{"formula": "GaAl2P2N", "sg": "P3m1", "xc": "PBEsol+D3(BJ)", "formation energy [eV per atom]": -0.49}
{"formula": "rhombohedral Sc₂Ni₂SnSe", "sg": "No. 160", "xc": "PET-OMat-S (machine-learned potential)", "softest optical mode frequency at q = 0 (negative if unstable) [1/cm]": 97.33}
{"formula": "cubic NbFeSb", "sg": "No. 216", "xc": "PET-OMat-S (machine-learned potential)", "volume per atom [Å3/atom]": 17.7}
{"formula": "monoclinic Au₄Ag", "sg": "No. 12", "case": "+1.5% uniaxial strain along [010]", "xc": "PBEsol", "volume per atom [Å3/atom]": 16.9}